Calculated properties

With SG4, we obtain for TiNbMo4 (0 1 0) (Cmmm) (14.3 Å thick film) (remark: doubtful: it includes the strain energy of another functional's geometry) a surface energy per unit area of 4.14 J/m².
Calculations on a thin film exposing the (100) face of LaZnAs2 (film thickness ~8 Å, plane indexed on the ordered lattice, Cd replacing the outermost Zn atoms) with DFT (PBEsol) yield a calculated band gap Eg of 0.00 eV.
With DFT (r2SCAN), we obtain for a F_O center (site 3 of 6) in ZnIn2VO6 (P1) (substitution level 1/18) (remark: doubtful) a calculated widest DOS gap near the Fermi level EF of 1.381 eV.
Calculations on Zr2N2O (1 0 0) (I4/mmm) (8.0 Å thick film) with DFT (r2SCAN) yield a calculated direct band gap of 3.026 eV.
With DFT (r2SCAN), we obtain for a neutral O vacancy (site 4 of 5) in Lu2AlNbO7 (Cm) (33-atom cell, from the pure elements) a defect formation enthalpy ΔHf of 6.29 eV.
With DFT (r2SCAN), we obtain for Ca3RhIn3Ge2 (10-10) (P-62m) (19.0 Å thick film) an average nearest-neighbour interatomic distance of 2.883 Å, a film thickness t from the outermost nuclear positions of 17.86 Å and a minimum atomic pair distance r_min of 2.772 Å.
With hybrid DFT (HSE06), we obtain for the (100) surface of Ta3Mo5 (I4mm) (6.7 Å film) a calculated band gap Eg of 0.00 eV.
Calculations on Co2PdAl3 (P4/mmm) with MVS yield a density of states N(E) averaged over approximately EF ± 0.4 eV of 0.431 states/eV per atom.
With HISS, we obtain for Hf3Rh2CuGaAl2 (0 1 0) (Amm2) (18.5 Å thick film) (remark: doubtful) a density of states N(E) averaged over approximately EF ± 0.2 eV of 0.279 states/eV per atom.
With hybrid DFT (HSE06), we obtain for a Na_i^× center in NaInSb (P1) (36-atom supercell, referenced to the pure elements) (remark: doubtful: it includes the strain energy of another functional's geometry) a defect formation enthalpy ΔHf of -0.18 eV.
With DFT (r2SCAN), we obtain for a neutral Si vacancy (next to 6 Hf and 3 Pd) in HfPdSi (P21/m) (36-atom cell) an average outward relaxation of the first-neighbor shell around the defect of -0.061 Å and a max. displacement of host atoms of 0.152 Å.
Calculations on Ba5SrZrO8 (Immm) with DFT (PBEsol) (remark: doubtful: two programs disagree under PBEsol) yield a heat of formation of -2.88 eV/atom.
With PET-OMat-S (machine-learned potential), we obtain for Zr2TiFe2Cu (I4/mmm) an atomic volume of 15.5 Å3/atom.
Calculations on Mn3Rh2Pt (P-3m1) with vdW-DF2 (remark: doubtful: it includes the strain energy of another functional's geometry) yield a heat of formation of -0.26 eV/atom.
With PET-OMat-S+D3(BJ) (machine-learned potential), we obtain for InSbSe (Cm) a Hill shear modulus of 10.67 GPa, a Young's modulus (Voigt–Reuss–Hill average) of 27.23 GPa and a Poisson's ratio (Voigt–Reuss–Hill average) of 0.276.
With DFT (r2SCAN), we obtain for a P_As center in Sc2CoAs (Amm2) (substitution level 1/6) a density of states N(E) averaged over approximately EF ± 0.4 eV of 0.680 states/eV per atom.